{"compound": "Sn solute at the Σ7(21-30)[0001] STGB in hcp Ru", "system": "Ru-site substitution, d = 2.7 Å from the GB plane, GB area per solute 0.61 nm²", "method": "DFT (r2SCAN)", "remark": "this method missed its lab check", "segregation energy from a substitutional site in bulk Ru (negative if bound) [eV]": -0.86}